baddeleyite (ZrO2), N_O-N_O associate, charge -1, spin 1/2, on the O site with 4 Zr at a mean 2.21 Å and the O site with 4 Zr at a mean 2.21 Å, about Ci symmetry, nucleus: O with 4 Zr at 2.15 to 2.30 Å, 2.79 Å from the atom with the most spin, mean of 2 alike by r2SCAN on HSE06 geometries (remark: this charge is never the stable one; the sign means little, as η is near 1) => ¹⁷O quadrupole coupling constant 0.67 MHz